We ran DFT (r2SCAN) on pyrochlore Ca2Ir2O7 and found that its interband ε2 (3 eV) is 0.77 and its interband ε2 (5 eV) is 3.8.
When CaVNiP2 (I-4m2) is calculated with DFT (r2SCAN), the interband ε2 (3 eV) is 8.8 and the interband ε2 (5 eV) is 9.8.
When Cr2IrC (R3m) is calculated with DFT (r2SCAN), the interband ε2 (0.5 eV) is 98, the interband ε2 (0.75 eV) is 58, the interband ε2 (1 eV) is 50, the interband ε2 (1.25 eV) is 48, the interband ε2 (1.5 eV) is 43 and the interband ε2 (2 eV) is 42.
When AlAu4Mg2Sn (R-3m) is calculated with DFT (r2SCAN), the interband ε2 (0.5 eV) is 104, the interband ε2 (0.75 eV) is 76, the interband ε2 (1 eV) is 50, the interband ε2 (1.25 eV) is 55, the interband ε2 (1.5 eV) is 43 and the interband ε2 (2 eV) is 21.